First-principles data

At the r²SCAN level, Co$_{10}$Cu$_2$MoW$_3$ (P4/mmm) (5 GPa) (remark: doubtful: a reported test of magnetic order or of stability may not show what is said of it) shows a net magnetic moment μ of 0.31 μB per atom. At the HSE06 level, TaNb2Cr2N5 (Imm2) (at 10 GPa) shows a net magnetic moment μ of 0.48 μB per atom.